Calculated properties

Zn8N4HF3 (C222, #21)
functional: PET-MAD-S 1.6 (machine-learned potential)
cell volume per atom: 10.8 Å³ per atom

stannite HgCu2SiTe4, In atom occupying a Cu lattice site, 1 in every 8 substituted
functional: r2SCAN
unit-cell parameter a: 6.314 angstrom
c-axis length: 11.68 angstrom
average bond length at the dopant site (4 nearest neighbors): 2.876 angstrom
lattice volume change on a per-atom basis: 3.919 %

Fe-Co-Pt-Ni compound Fe2Co2PtNi (P3m1, #156)
functional: r2SCAN
unit-cell parameter a: 4.064 angstrom
c-axis length: 5.056 angstrom

Fe4Ge (iron germanide) (I4/m, #87), (110) face, d_slab = 8.7 Å
functional: PBEsol
N(E) within ~0.2 eV of E_F: 0.856 states/eV per atom
spin polarization near the Fermi level: -27.41 %
largest local magnetic moment (spin contribution): 2.596 μ_B

CrAlSe3 (Cmc21)
functional: LDA
largest local magnetic moment (spin contribution): 2.774 μ_B

Y-Ir-Ni-Al compound Y2IrNiAl (Imm2, #44), neutral Y-site vacancy, 30 atoms per supercell, pure elements as reference
functional: BEEF-vdW
remark: doubtful: it includes the strain energy of another functional's geometry
energy of formation: 2.79 eV

Y8C2SeS3 (C2/m, #12)
functional: PET-OMAD-S (machine-learned potential)
heat of formation: -1.36 eV per atom

Li2SnF6 (P42/mnm), neutral Li-on-Sn antisite, 36-atom cell
functional: r2SCAN
average outward movement of the atoms coordinating the defect site: -0.082 angstrom
maximum change in position of a host atom: 0.475 angstrom